Simulation summary

We ran ωB97X-D3(BJ) on the gas-phase addition MoO2(acac)2 + BCl3 → MoO(BCl2O)(acac)2Cl (acac: acetylacetonate) and found that its net charge on the Mo atom in reactant 1 by Hirshfeld partitioning is 0.93 e, its d(B–Cl) of the reacting bond in the second reactant is 1.74 Å, its BO_Mayer(B–Cl) of the reacting bond in reactant 2 is 1.33 and its charge on the boron centre in the second reactant by Hirshfeld partitioning is 0.16 e.

We ran ωB97X-D3(BJ) on the gas-phase reaction MoCp2 + cyclo[NHSiH2NHSiH2] → MoH(cyclo[NSiH2NHSiH2])Cp2 (second reactant: a molecular model of a silazane ring of two Si; surface modeled: silicon nitride) and found that its net charge on the Mo atom in reactant 1 by Hirshfeld partitioning is 0.36 e.